When a Mg dopant on an Al site (Mg_Al) in rhombohedral LAO (lowest formation energy configuration for each q) is calculated with DD-r2SCAN (remark: rough, as the host's stress is far from linear; not checked against measurements), the relaxation volume in charge state 0 is 7.6 Å³.

We ran DFT-LDA on Y-doped wurtzite GaN with Y on 4.17% of cation sites (σ = 0, single SQS configuration, Ga₄₆Y₂N₄₈) (remark: the same calculation in r2SCAN+rVV10 missed its lab check) and found that its basal-plane high-frequency permittivity ε∞,11, 3 ∥ c is 5.78 and its high-frequency dielectric constant parallel to the c axis is 5.94.

When the reaction Mo(s) + MoBr4(g) → 2 MoBr2(s) is calculated with RPBE//rev-vdW-DF2 (remark: this method missed its lab check, putting depositions too far uphill), the ΔEel for the reaction is -1.09 eV, the ΔrG at 200 °C, pi = 1 bar for every gas is 0.12 eV, the ΔrG at 300 °C, pi = 1 bar for every gas is 0.36 eV and the ΔrG at 400 °C, pi = 1 bar for every gas is 0.59 eV.

We ran HSE06 ΔSCF on r2SCAN geometries on the H–Al complex (Hᵢ–Al_Zr) in HfZrO₄ (HZO) (space group Pc, #7) (polar orthorhombic phase, Hf and Zr in alternate (001) planes, charge 0, atom: Al with 6 O at 1.88 to 2.02 Å, part of the defect) (remark: such values missed their lab check, which had only other elements) and found that its Al 2p XPS chemical shift vs. Al on the Hf site (q = -1) is 0.01 eV.

We ran rev-vdW-DF2 on the dissociation step *CCHC(C)CHC → *CCHCCHC + *C on the (10-11) facet of Ru (remark: this method missed its lab check) and found that its activation energy from the adsorbed reactant is 1.67 eV.

We ran optB88-vdW//rev-vdW-DF2 on the reaction AlCl2F* → AlCl2* + F* on Al/Co-terminated CoAl(110) (remark: this method puts whole depositions too far uphill) and found that its reaction energy at infinite separation of the adsorbed species is 0.63 eV.

We ran optB88-vdW//rev-vdW-DF2 on the dissociation of RhCl(CO)₂* into RhCl(CO)* and CO* on the Rh(111) surface precovered with CO at 7.9 nm⁻² (periodic surface cell of 1.01 square nanometres) (remark: the same calculation in rev-vdW-DF2 missed its lab check on clean surfaces' barriers; any barrier to entering the layer is left out) and found that its TS energy vs. gas-phase reactant is -1.95 eV.

We ran r2SCAN ΔSCF on r2SCAN+rVV10 geometries on a Si atom (bonded to 3 O and C, and to O of the surface) of intact adsorbed Si(nPr)(OMe)3 on hydroxylated monoclinic HfO2(-111), with 2.3 terminal OH and 2.3 bridging OH per nm² (coverage 0.76 per nm²) (remark: not checked against measurements) and found that its core-level Si 2p3/2 binding-energy shift (relative to Si bonded to 3 O and C in gaseous Si(nPr)(OMe)3) is -0.05 eV, its initial-state part of the Si 2p3/2 shift (relative to Si bonded to 3 O and C in gaseous Si(nPr)(OMe)3) is 1.34 eV and its final-state (screening) part of the Si 2p3/2 shift (relative to Si bonded to 3 O and C in gaseous Si(nPr)(OMe)3) is -1.39 eV.

We ran ωB97M-V/SMD//B3LYP-D4 with no outer waters on [Au(C₂H₃N₃)(OH)]⁰(aq) (linear, singlet, ligand bound by 1 ring N, protonated at ring N; ligand, in any protonation state: 1,2,4-triazole) and found that its IAO charge on Au is 0.47 e, its intrinsic atomic orbital charge on the 1,2,4-triazole ligand is 0.23 e, its sum of IAO atomic charges over the OH ligand is -0.70 e and its intrinsic atomic orbital (IAO) charge of the most positive hydrogen is 0.392 e.

We ran HSE06 on r2SCAN geometries on an O vacancy holding one H (charge 0; as H on metal; the missing O was bonded to 1 Ga and 3 Zn; nearest metals Ga at 1.9 Å, Zn at 2.4 Å, Zn at 2.6 Å, Ga at 2.8 Å and Zn at 2.9 Å) in amorphous Ga-Zn-O with Ga:Zn = 1:1 (remark: not checked against measurements; a learned potential made the glass; this form is never the stable one in HSE06) and found that its In, Ga and H hyperfine-induced ESR width (SD of the full spectrum about its centre) is 2.4 mT, its standard deviation of the full EPR spectrum due to In, Ga and H hyperfine splittings excluding the largest-contributing nucleus is 1.0 mT and its spin delocalization (participation ratio, fraction of the ~160-atom cell) is 0.045.

When a surface O atom (bonded to 2 Al, and to Si of the adsorbate; 0.2 Å above the adsorbate-free surface's top heavy atom; one of 3 alike) beside reacted SiH2I2 (split into SiH (on O), H (on Al) and 2 × I (on Al)) on bare α-Al2O3(0001) (coverage 0.73 per nm²) is calculated with PBEsol ΔSCF on r2SCAN+rVV10 geometries (remark: its lab check passed, but had no case like this; other products may be lower), the O 1s XPS binding energy referred to the vacuum level of the surface before adsorption and calibrated to a single measured peak is 536.59 eV and the O 1s CLS relative to the substrate component is 1.13 eV.

When the reaction CH2N* → HCN* + H* on Co/Si-terminated CoSi(100) is calculated with harmonic transition-state theory on r2SCAN+rVV10//rev-vdW-DF2 (remark: the same calculation in rev-vdW-DF2 missed its lab check on barriers; the slab's lower magnetic state isn't used), the log10 of the forward rate constant in s⁻¹ at 200 °C is 3.7, the log10 of the forward rate constant in s⁻¹ at 300 °C is 5.5, the log10 of the forward rate constant in s⁻¹ at 400 °C is 6.8 and the log10(k_rev/s⁻¹) at 300 °C, per site at unit coverages is 7.8.

We ran PBEsol on r2SCAN geometries on Hg solute atom at an Zn lattice site near the I2 SF on (0001) of ZnO (zinc(II) oxide) (space group P6₃mc, #186) (charge state 0) (remark: not checked against measurements) and found that its ΔE_seg (site adjacent to the fault plane, nearest position, negative = segregation favored) is -0.053 eV.

When the reaction Mo(CH2CHCH2)Cp(CO)2* + H* → MoCp(CO)2* + CH3CHCH2* on Mo(111) is calculated with rev-vdW-DF2 (remark: this method puts whole depositions too far uphill), the reaction energy at infinite separation of the adsorbed species is -1.33 eV.

When the reaction Al(SiH₃)Cl(g) + e⁻ → Al(SiH₃)⁻(g) + Cl(g) is calculated with ωB97M-V//ωB97X-D3(BJ) (remark: not checked against measurements), the thermochemical threshold Eth(0 K) is 3.14 eV.

We ran LAK on Li₃Au (space group Fm-3m, #225) (r2SCAN-relaxed structure) (remark: the lattice has imaginary phonons at 295 K in one or more functionals) and found that its Sharvin conductance per unit area through the (001) plane is 0.630 ×10¹⁵ S/m², its Sharvin conductance per unit area through the (110) plane is 0.571 ×10¹⁵ S/m² and its Sharvin conductance per unit area through the (111) plane is 0.609 ×10¹⁵ S/m².